rutile-type silica, sheared by +3.6% between the [100] and [001] axes
functional: DFT-PBEsol
E_strain: 7.522 meV atom⁻¹
shear stress σs: 8.402 GPa

TaNb₂N₃ (#31), +1.6% (001) biaxial strain
functional: PET-OMAD-S (machine-learned potential)
E_strain: 10.99 meV atom⁻¹
mean in-plane stress (negative in compression): 10.18 GPa

ordered Cd₀.₅Zn₀.₅O (#115), +0.5% (100) biaxial strain
functional: DFT-PBEsol
E_strain: 0.387 meV atom⁻¹
mean in-plane stress (negative in compression): 0.862 GPa

CoNi₃ (#166), under uniaxial strain of -1.5% in the [0001] direction
functional: PET-OMat-S (machine-learned potential)
E_strain: 2.589 meV atom⁻¹
uniaxial stress σ (positive in tension): -5.198 GPa